DFT results

Crystal	Symmetry	Case	Method	Remark	Result
BiAuOS	C2/m	holes	r2SCAN + SOC	The undoped crystal's own electrons and holes change the coefficient by 10 μV/K or more up to 10²⁰ per cm³ at 300 K, up to 10²⁰ at 600 K and up to 10²⁰ at 900 K, and the second set's often at heavier doping and lower temperature too. Those values hang on the overlap, and on giving electrons and holes the same relaxation time. r2SCAN can close a real gap. HSE06 gives these bands a gap of 0.03 eV	max. power factor/τ (T = 300 K) 4.9 ×10¹⁰ W/(m K² s); max. power factor/τ (T = 600 K) 14 ×10¹⁰ W/(m K² s); max. power factor/τ (T = 900 K) 26 ×10¹⁰ W/(m K² s)
Y4N2Te2Se	C2/m, monoclinic	holes in the valence band	HSE06 + SOC	-	S (300 K, doping 1e+18 cm⁻³) 485 μV K⁻¹; S (300 K, doping 1e+19 cm⁻³) 290 μV K⁻¹; S (300 K, doping 1e+20 cm⁻³) 122 μV K⁻¹; S (300 K, doping 1e+21 cm⁻³) 24 μV K⁻¹
Mn3B4	Immm	-	r2SCAN	-	mean linear thermal expansivity at 100 K 2.1 ppm/°C; mean linear thermal expansivity at 200 K 5.4 ppm/°C; mean linear thermal expansivity at 300 K 7.3 ppm/°C; mean linear thermal expansivity at 400 K 8.4 ppm/°C; mean linear thermal expansivity at 500 K 9.1 ppm/°C; mean linear thermal expansivity at 700 K 9.7 ppm/°C
ScYSrTe4	P2/m, monoclinic	holes in the valence band	HSE06 + SOC	-	max. power factor/τ (T = 300 K) 2.8 ×10¹⁰ W/(m K² s); max. power factor/τ (T = 600 K) 9.3 ×10¹⁰ W/(m K² s); max. power factor/τ (T = 900 K) 17 ×10¹⁰ W/(m K² s)
Fe2K3O4	Fdd2, orthorhombic	-	r2SCAN+U	-	averaged K self-IFC 55 N/m; averaged Fe self-IFC 235 N/m; averaged O self-IFC 147 N/m
CuLaBaO3	Cmcm, orthorhombic	-	r2SCAN	has imaginary modes	frequency of the most unstable phonon mode -35 cm^-1; highest phonon frequency ω_max 710 cm^-1; highest Γ-point LO phonon wavenumber 710 cm^-1
ordered In0.5Al0.5Sb	I-42d, tetragonal	holes in the valence band	r2SCAN + SOC	The undoped crystal's own electrons and holes change the coefficient by 10 μV/K or more up to 10¹⁸ per cm³ at 900 K, and the second set's often at heavier doping and lower temperature too. Those values hang on the gap, and on giving electrons and holes the same relaxation time. r2SCAN usually makes a gap too narrow. HSE06 gives these bands a gap of 1.15 eV	maximum PF/τ at 900 K with a Seebeck coefficient of at least 100 μV/K in magnitude 31 ×10¹⁰ W/(m K² s)
PtSc6O12	R-3	at 600 K	r2SCAN	-	third-order anharmonic force in classically sampled thermal configurations as a percent of the harmonic force 22; 100 × τ_4ph⁻¹/τ_total⁻¹ for heat-carrying modes 36; percent of lattice heat conduction due to interband phonon tunneling 47
half-Heusler PbAuEr	-	-	r2SCAN	without LO-TO splitting	ω_max(Γ) 123 cm^-1
marcasite-type RuTe2	Pnnm	-	r2SCAN + SOC	The undoped crystal's own electrons and holes change the coefficient by 10 μV/K or more up to 10¹⁸ per cm³ at 600 K and up to 10¹⁹ at 900 K, and the second set's often at heavier doping and lower temperature too. Those values hang on the gap, and on giving electrons and holes the same relaxation time. r2SCAN usually makes a gap too narrow. HSE06 gives these bands a gap of 0.97 eV	intrinsic σ/τ along c at 300 K 0.00025 ×10¹⁸ per Ω m s; intrinsic σ/τ along c at 600 K 0.061 ×10¹⁸ per Ω m s; intrinsic σ/τ along c at 900 K 0.51 ×10¹⁸ per Ω m s
tetragonal potassium hexafluoroantimonate	P42/mcm, tetragonal	holes in the valence band	r2SCAN + SOC	The holes are so heavy that they may hop rather than move in bands, which the calculation assumes	S (600 K, doping 1e+18 cm⁻³) 879 μV K⁻¹; S (600 K, doping 1e+19 cm⁻³) 681 μV K⁻¹; S (600 K, doping 1e+20 cm⁻³) 483 μV K⁻¹; S (600 K, doping 1e+21 cm⁻³) 285 μV K⁻¹
BaSrNi2O6	P-6m2	-	r2SCAN+U	has imaginary modes	frequency of the most unstable phonon mode -47 cm^-1; highest phonon frequency ω_max 677 cm^-1; highest Γ-point LO phonon wavenumber 675 cm^-1
WCa2O5	C2, monoclinic	-	r2SCAN	-	averaged Ca self-IFC 146 N/m; averaged W self-IFC 764 N/m; averaged O self-IFC 230 N/m
Mo2Cs3O6F3	P63/mmc, hexagonal	-	r2SCAN	-	frequency ω of the strongest infrared-active mode 877 cm^-1; maximum IR mode intensity 2945 km/mol; total intensity of the IR-active modes 4663 km/mol; highest LO frequency of the IR-active modes 946 cm^-1
Rb2S5 (rubidium pentasulfide)	P212121, orthorhombic	-	r2SCAN+rVV10	-	highest phonon frequency ω_max 505 cm^-1; mean vibrational frequency 176 cm^-1; T_D derived from the average phonon frequency 338 K; widest gap in the phonon density of states 103 cm^-1; ZPVE 32.8 meV atom⁻¹; specific heat capacity at constant volume c_V (T = 298 K) 0.482 kJ/(kg K)
BiGeF5	P1	electrons	r2SCAN + SOC	-	S (600 K, doping 1e+18 cm⁻³) -704 μV K⁻¹; S (600 K, doping 1e+19 cm⁻³) -506 μV K⁻¹; S (600 K, doping 1e+20 cm⁻³) -309 μV K⁻¹; S (600 K, doping 1e+21 cm⁻³) -118 μV K⁻¹